Simulation summary

Formula	Space group	System	Method	Remark	Surface energy [J/m2]	experiment
NiO	Fm-3m	(110) surface, 4.4 Å film	MACE-MPA-0 (machine-learned potential)	not the ground state	2.05	-
low quartz (SiO₂)	-	(0001) surface, 5.5-Å-thick slab	GGA-PBE	-	2.17	SiO2 (quartz, P3121): mean surface energy = 0.78 J/m² (powder)
(100) orthorhombic NbRuO₄ surface	Cmmm, #65	9.7-Å-thick slab	GGA-PBEsol	-	1.23	-
(112̄0) rhombohedral ordered Mg₀.₇₅Zn₀.₂₅O surface	R3̄m, #166	7.6-Å-thick slab	rigid-ion Morse (force field)	-	2.00	-
(010) monoclinic GaInS₃ surface	Cm, #8	3.8-Å-thick slab	GGA-PBEsol	doubtful: it includes the strain energy of another functional's geometry	0.35	-
(100) tetragonal Ru₂LuSi₂ surface	I4/mmm, #139	4.2-Å-thick slab	PET-OMAD-S (machine-learned potential)	-	2.20	-
(0001) trigonal Mg₂Au₃ surface	P3̄m1, #164	16.8-Å-thick slab	DFT-LDA	doubtful: it includes the strain energy of another functional's geometry	1.00	-
(112̄0) trigonal InCuO₂ surface	P3m1, #156	6.9-Å-thick slab	revPBE	-	0.51	-
(101̄0) InN surface	-	6.1-Å-thick slab	r²SCAN+D3(BJ)-ATM	-	1.49	-
(110) tetragonal Al₂CuIr surface	P4/mmm, #123	6.3-Å-thick slab	GGA-PBEsol	-	1.63	-
TiTa3C3	R3m	(11-20) surface, 4.6 Å film	PET-MAD-S 1.6 (machine-learned potential)	-	3.67	-
(112̄0) trigonal TiMnAsSb surface	P3m1, #156	3.7-Å-thick slab	GGA-PBEsol	doubtful: it includes the strain energy of another functional's geometry	0.98	-
(111) Pd surface	-	13.7-Å-thick slab	GGA-PBEsol	doubtful: it includes the strain energy of another functional's geometry	1.68	Pd (fcc, Fm-3m): mean surface energy = 2.1 J/m²
BaNa2S2	P-3m1	(11-20) surface, 9.1 Å film	MACE-MPA-0 (machine-learned potential)	-	0.50	-
(001) baddeleyite-type TaNO surface	-	7.7-Å-thick slab	GGA-PBE	-	1.57	-
(112̄0) rhombohedral ordered Hf₀.₅Zr₀.₅C surface	R3̄m, #166	9.9-Å-thick slab	PET-OMat-S (machine-learned potential)	-	3.15	-
(110) rock-salt ZrN surface	Fm3̄m, #225	6.5-Å-thick slab	GGA-PBE	-	2.63	-
(0001) corundum-type In₂O₃ surface	R3̄c, #167	4.9-Å-thick slab	r²SCAN	-	1.39	-
(100) epsilon-InAu₃ surface	-	9.4-Å-thick slab	GGA-PBE	doubtful: it includes the strain energy of another functional's geometry	0.43	-
(010) orthorhombic ordered Sn₀.₅Ge₀.₅N surface	Ima2, #46	11.5-Å-thick slab	DFT-LDA	doubtful: it includes the strain energy of another functional's geometry	1.34	-
(112̄0) w-BN surface	-	5.1-Å-thick slab	PET-OMAD-S (machine-learned potential)	-	2.41	-
(112̄0) rhombohedral ordered ZnS₀.₆Se₀.₄ surface	R3m, #160	3.9-Å-thick slab	GGA-PBEsol	-	0.36	-
(001) cubic ThB₁₂ surface	Fm3̄m, #225	3.8-Å-thick slab	PET-OMat-S (machine-learned potential)	-	2.89	-
(010) orthorhombic ordered Mg₀.₆Zn₀.₄O surface	Immm, #71	6.4-Å-thick slab	r²SCAN	-	0.99	-